Calculated properties

1. fivefold site of GaF3(01-12), ligand transfer F* + SOCl2 → Cl* + SOFCl, which hands Cl to a top Ga atom (originally bonded to 5 F), surface area of 2.01 nm² per cell: r²SCAN+rVV10 Bader atomic charge of the reacting gallium atom in the transition-state structure 2.12 e, Bader atomic charge of the reacting fluorine atom in the transition-state structure -0.70 e, Bader atomic charge of the reacting sulfur atom in the transition-state structure 1.99 e, Bader atomic charge of the reacting chlorine atom in the transition-state structure -0.57 e
2. O vacancy defect near the interface of an amorphous Al2O3 film with a β-Ga2O3(-201) substrate, d = 3.1 Å from interface 1 into a-Al2O3, local coordination 3 × Al: hybrid DFT (HSE06) (remark: one site in one model; one charge is only metastable; this method missed its lab check; includes rebonding) vertical level above valence band of β-Ga2O3 (charge 0 to +1) 2.72 eV, structural relaxation energy after vertical charging, q = 0 to q = +1 1.57 eV, ΔQ between the relaxed geometries of charge states +1 and 0 2.8 amu^½ Å
3. cyclo[CH(SiCl2)CHCHCHCH]* → cyclo[CH(SiCl)CHCHCHCH]* + Cl* step on tetragonal MoSi2(110) (Mo/Si termination): harmonic transition-state theory on r²SCAN+rVV10//rev-vdW-DF2 (remark: the same calculation in rev-vdW-DF2 missed its lab check on barriers) log10 kf(200 °C) in s⁻¹ 11.9, log10 kf(300 °C) in s⁻¹ 12.0, log10 kf(400 °C) in s⁻¹ 12.1, lg(k_rev/s⁻¹) at 300 °C, site-normalised, unit coverages 11.2
4. SiHCl3(ads) → SiHCl2(ads) + Cl(ads) on Si-terminated TaSi2(10-12) at an Cl precoverage of 7.9 nm⁻², in-plane cell area 1.53 nm²: rev-vdW-DF2 (remark: this method missed its lab check on clean surfaces' barriers; the layer has a lower arrangement that the search missed; the surface itself rearranges; counts from the reactant's rearranged layer; the top may be too high, as its layer is in a higher form than the reactant's; may include a further rebuilding of the surface) saddle-point energy with respect to the gaseous reactant 1.53 eV